[HSE06] Ru2Pt3 intermetallic (R-3m, no. 166): computed energy band gap = 0.00 eV
[r2SCAN+rVV10+SOC] LaPdSi (lanthanum palladium silicide) (P63/mmc, no. 194), (11-20) face, 4.2 Å film: computed energy band gap = 0.00 eV
[HSE06] Na2CdGeO4 (I-4), (100) surface, 5.1 Å film: computed energy band gap = 3.30 eV
[HSE06] YHf4Ru5 intermetallic (P4/mmm, no. 123), (110) face, 9.1 Å film: computed energy band gap = 0.00 eV
[HSE06] Y3Cu4Zn2 intermetallic (C2/m, no. 12), (010) face, 6.4 Å film: computed energy band gap = 0.00 eV
[HSE06] CuSn2GaO4 (copper tin gallium oxide) (C2/m, no. 12), (100) face, 16.9 Å film: computed energy band gap = 1.96 eV
[HSE06@PBE] KO3Br (R3m, no. 160), (11-20) face, 11.9 Å film: computed energy band gap = 5.48 eV
[SG4] Mg4CuGa (C2/c), (001) surface, 4.8 Å film: computed energy band gap = 0.00 eV
[r²SCAN] Fe2Pd5Pt intermetallic (I4/mmm, no. 139): computed energy band gap = 0.00 eV
[HSE06] Ta3V2S8 (tantalum vanadium sulfide) (C2/m, no. 12): computed energy band gap = 0.00 eV
[HSE06] Ca4Zn3Cu3Al2 intermetallic (Pm, no. 6): computed energy band gap = 0.00 eV
[PBEsol+DMFT] Co3Pt2Al (P4/mmm), (110) surface, 7.6 Å film: computed energy band gap = 0.00 eV